Computed values

| Compound | Space group | System | Functional | Remark | Result |
|---|---|---|---|---|---|
| one W atom on free-standing monolayer 1H-WS2 with one S vacancy in the upper face | - | - | r2SCAN+rVV10 | this method missed its lab check | binding strength at the deepest site, measured from the isolated atom (positive if bound) 4.52 eV; energy of the transition state for crossing the sheet, with the free atom as zero -0.40 eV; energy at the most stable site relative to bulk W 3.84 eV; energy change on moving one W atom from the bulk to the transition state for crossing the sheet 7.96 eV; most favourable site energy, adatom on the perfect sheet taken as zero -3.09 eV; transition-state energy for passing through the sheet, relative to an adatom on the pristine sheet 1.03 eV |
| GaSb | F-43m, no. 216 | ISF lying in the (111) plane, 3% compressive strain normal to the plane, including the work done against the constant normal stress, periodic repeat of 48 Å | HSE06 on r2SCAN geometries | not checked against measurements | calculated E$_g$ without the fault 0.619 eV |
| amorphous SiO$_2$ with 4.1 OH/nm² | - | reaction O-H* + Ru(tmm)(CO)3 → O-Ru(CO)3(tmm·H)* (Ru(tmm)(CO)3 = tricarbonyl(trimethylenemethane)ruthenium) at a full inhibitor layer of trimethoxy(propyl)silane (bound by Si(nPr)(OMe)3 + H* → SiC5H13O2* + CH4O; 2.8 per nm²), 1.45 nm² supercell, gas pressure 10 Pa | transition-state theory on optB88-vdW//r2SCAN+rVV10 | not checked against measurements; an upper limit; from a constrained structure, not a true saddle; one patch of a glass that a learned potential made; the final products' energy is unknown; the slab has a lower form; the true top may be higher; with estimated vibrations | lg(r$_{net}$ / s⁻¹) per site, competing pathways excluded, T = 150 °C -20.7; lg(r$_{net}$ / s⁻¹) per site, competing pathways excluded, T = 250 °C -17.1; lg(r$_{net}$ / s⁻¹) per site, competing pathways excluded, T = 350 °C -14.6 |
| amorphous InGaZnO$_4$ with a low mass density of 4.75 g cm⁻³ | - | O atom (bonded to 2 In, 1 Ga and 1 Zn; 2.71 Å from the defect) at an O vacancy (charge 0; the missing O was bonded to 2 Ga and 1 Zn; nearest metals Ga at 2.1 Å, Ga at 2.4 Å, Zn at 2.6 Å, In at 3.6 Å and In at 3.6 Å) | r²SCAN | not checked against measurements; a learned potential made the glass; with the core hole its sign may differ | initial-state O 1s core-level binding energy shift relative to the O average in the defect-free film 0.62 eV; initial-state O 1s core-level shift (CLS) from the same atom's binding energy in the pristine structure 0.23 eV |
| the reaction RhCl(CO)2* + Si* → Rh(CO)2* + SiCl* on Rh(211) | - | - | rev-vdW-DF2 | the barrier may be too low, as DFT didn't follow the whole path; a much lower path may exist | stretched Rh-Cl bond length in the TS geometry (bond breaking) 3.01 Å; Cl-Si separation at the saddle point for the nascent bond 2.43 Å; absolute value of the transition-state imaginary frequency, frozen slab 75 cm⁻¹; net Bader charge on the adsorbate in the activated complex 0.20 e; ΔZPE‡ (forward) 0.00 eV |
| amorphous Ta2O5 with 4.7 OH per nm² | - | reaction O-H* + Ti(NMe2)4 → O-Ti(NMe2)3* + HNMe2 (first ligand exchange), 1.27 nm² cell | r2SCAN+rVV10 | not checked against measurements; one patch of a glass that a learned potential made | precursor-state adsorption energy before reaction (negative = bound) -1.40 eV; energy change on going from the separated reactants to the separated products -1.77 eV; energy of the separated products relative to the separated reactants, at the best site found -1.94 eV; pre-desorption reaction energy, from separated reactants to adsorbed products -2.23 eV; desorption energy of the gaseous product 0.46 eV |
| β-Si3N4(0001) with 6.0 NH2 and 6.0 NH per nm² | - | band of the rock of NH2 bonded to Si (7 modes per cell) at the reacting site before the step N-H* + MoF6 → N-MoF5* + HF, 1.5 nm² cell | PBEsol | such values missed their lab check in r2SCAN+rVV10 | ω$_{harm}$ (intensity-weighted mean) 870 cm⁻¹ |
| Si(100)-(2×1), with one Cl on each dimer atom, after replacing 0.8 Cl per nm² by F | - | 1.18 nm² cell | RPBE//r2SCAN+rVV10 | r2SCAN+rVV10 missed its lab check on level shifts | modification-induced vacuum level shift, measured against the potential deep inside the slab 0.05 eV |